## ScIrGe (Pnma)
phonons alone in r²SCAN, at 300 K results
electron mean free path λ at 300 K (r2SCAN): 5.8 nm

## (110) Zr3In surface (P4/mmm)
r²SCAN+rVV10 results
specific surface energy: 1.69 J/m²

## GdMnSi (P4/nmm)
Meep, on r²SCAN results
photomask dense-line image contrast: 95.2 %
mask's best-focus shift between two pitches: 7.3 nm

## Cs2SiH6 (Fm-3m)
a calculation of effective masses (r²SCAN on HSE06's structure, without spin-orbit coupling) results
energy separation between the highest and second-highest valence bands at the VBM k-point: 0.55 eV

## Ba2UAs3 (C2/m)
r²SCAN results
density ρ: 6.35 g/cm^3
energy relative to competing phases: 12 meV per atom
cohesive energy: 4.30 eV atom⁻¹

## half-Heusler HfPtSn, temperature: 300, grain: 20
r²SCAN+rVV10 results
r2SCAN BTE lattice thermal conductivity along c at 300 K: 18.42 W/m-K
measured: thermal conductivity 14.9 W/(m K) (half-Heusler, 298 K)

## Be4Te3S (P-4m2)
r²SCAN+rVV10 results
modulus of elasticity in shear: 47 GPa
Young's modulus of elasticity: 115 GPa

## Sr4SnN4 (P-1)
r²SCAN results
cell volume per atom: 19.3 A^3/atom

## Y3SbO7 (Cmcm)
r²SCAN results
a-axis lattice thermal conductivity at 300 K (r2SCAN, phonon BTE): 1.98 W/m-K
r2SCAN lattice thermal conductivity κL in the b direction at 300 K from the phonon Boltzmann equation: 1.83 W/m-K
r2SCAN BTE lattice thermal conductivity along c at 300 K: 3.10 W/m-K
MFP below which phonons contribute 50% of κ_lat at 300 K (r²SCAN, BTE): 7.9 nm
average LTC at 300 K excluding isotope scattering, from r2SCAN Boltzmann transport calculations: 2.31 W/m-K
four-phonon scattering rate of heat-carrying phonons normalized to their total rate at 300 K (Boltzmann equation, r2SCAN functional): 21.5 %

## Hf5C4N (Immm)
r²SCAN results
ratio of the second-largest to the largest principal plasma energy: 0.91
planar-surface αs: 56 %
T_vis (daylight, 200 nm thick film): 0.00 %
plasmonic quality factor −ε1/ε2 at 555 nm: 0.00
spectral reflectance at 555 nm: 37 %
difference in reflectivity between polarization directions at a wavelength of 555 nm: 4 points

## TiSnSi (C2/c)
GGA-PBEsol results
K0: 116 GPa

## ScCr2SbO8 (Cm)
r²SCAN+U results
modulus of elasticity in shear: 56 GPa
Young's modulus of elasticity: 150 GPa

## double perovskite Ca2MnReO6 (P2_1/c)
r²SCAN+U results
K0: 141 GPa

## (211) Γ-Fe4Zn9 surface
r²SCAN results
specific surface energy: 1.46 J/m²

## stannite-type Cu2HgSiTe4, temperature: 900, bands: hse06, carriers: electrons, doping: 19
perturbation theory (r²SCAN) results
ε∞ (AMSET input): 13.9

## Tm2O2(CN2) (P-3m1)
r²SCAN results
E_f: -2.48 eV atom⁻¹